According to HSE06 on r2SCAN geometries, an O atom (bonded to 2 Ga and 1 Zn; 2.67 Å from the defect) at interstitial H (charge +1; as a hydroxyl; nearest metals In at 2.6 Å, In at 2.6 Å, Ga at 2.8 Å, Zn at 3.4 Å and In at 3.5 Å) in low-density amorphous InGaZnO4 (4.75 g/cm³) (remark: such values missed their lab check; a learned potential made the glass) has a ¹⁷O NMR quadrupolar coupling parameter C_Q of 5.31 MHz.